Compound & Symmetry & Case & Functional & Cell volume per atom [Å³ per atom] \\
\hline
Y$_5$ScWO$_{12}$ & P1, triclinic & - & DFT (PBEsol) & 13.0 \\
Ca2Au & Cmce & +1% uniaxial strain along [100] & r2SCAN meta-GGA & 34.0 \\